DFT results

Calculations on Ba3MnNb2O9 in P-3m1 with r2SCAN+U yield a mean linear thermal expansivity at 100 K of 6.3 ppm/°C, a mean linear thermal expansivity at 200 K of 8.8 ppm/°C, a mean linear thermal expansivity at 300 K of 9.9 ppm/°C, a mean linear thermal expansivity at 400 K of 10.4 ppm/°C, a mean linear thermal expansivity at 500 K of 10.7 ppm/°C and a mean linear thermal expansivity at 700 K of 11.0 ppm/°C.